First-principles data

According to r²SCAN+rVV10, the etch step (*Si)GeH2Cl + HF(g) → *SiH + GeH2ClF(g) (HF breaking the last Ge-Si back bond) on H-Si(111) surface with each top Si atom singly terminated (1.15 nm² supercell) has a difference in outward supercell dipole between the transition state and the starting surface (TS minus surface) of -0.10 e Å, a charge q on the reacting Si at the TS geometry by Hirshfeld partitioning of -0.03 e, a charge q on the reacting Ge at the TS geometry by Hirshfeld partitioning of 0.37 e, a charge q on the reacting F at the TS geometry by Hirshfeld partitioning of -0.14 e, a charge q on the reacting H at the TS geometry by Hirshfeld partitioning of 0.06 e and a change in supercell dipole along the outward surface normal, from the pre-reaction surface to the post-reaction surface free of gaseous products of 0.18 e Å.
According to r²SCAN+rVV10, the etch step (*O)2Si(CH3)2 + H2O(g) → (*O)Si(CH3)2(OH) + *OH (H2O breaking the Si-O back bond) on non-crystalline SiO2 carrying 4.1 Si-CH3 moieties per nm² (reacting Si: initial d(Si-O) = 1.64, 1.65 Å, d(Si-C) = 1.84, 1.85 Å, 1.64 Å bond broken, 1.45 nm² supercell) (remark: may include the release of crowding strain; one patch of a glass that a learned potential made; one site of one small amorphous model) has a dipole change Δμ per cell along the outward surface normal (adsorbed-product state minus starting surface) of -0.03 e Å.